Computed values

Calculations on SbScSe2Te (R3m) with r2SCAN+D3(BJ)-ATM yield a hole mass (harmonic mean over directions) of 0.449 m_e.
With PBE, we obtain for AlScSi (P-6m2) a density of states within about 0.4 eV of the Fermi level of 0.275 states/eV per atom and a highest zone-centre vibration of the computed cell of 465.8 cm⁻¹.
Calculations on La2Sc2Si3 (P-6m2) with PBE yield a volume of 29 Å³ per atom.
Calculations on Co12NbTi3 (Cmmm) with LDA yield a density of states within about 0.4 eV of the Fermi level of 1.302 states/eV per atom.